Simulation summary

r²SCAN run on NaCaAs(211) slab (No. 216) finished: γ_surf = 0.77 J m⁻²
r²SCAN run on TaV₂In (No. 131) finished: crystallographic density Dx = 9.58 g cm⁻³, energy relative to competing phases = 183 meV per atom, atomization energy per atom = 4.86 eV/atom, density of states at the Fermi level = 0.45 per eV per atom